Hg₄InSr₂Tl (R-3m), uniaxially strained by -2.4% along [0001] / LDA / average DOS within approximately ±0.2 eV of the Fermi level 0.469 states/eV per atom
AlCInO (P6₃mc) / r2SCAN / volume per atom 12.3 Å^3/atom